Calculated properties

1. hydroxyl-covered monoclinic HfO2(-111) with OH densities of 2.3 nm⁻² (terminal) and 2.3 nm⁻² (bridging), F atom (bonded to C) of intact adsorbed CF2, coverage 0.76 per nm²: PBEsol ΔSCF on r²SCAN+rVV10 geometries (remark: not checked against measurements; at best metastable, as a reacted form is lower; a bond of the surface opens) core-level F 1s binding-energy shift (relative to F bonded to C in gaseous CF2) -4.23 eV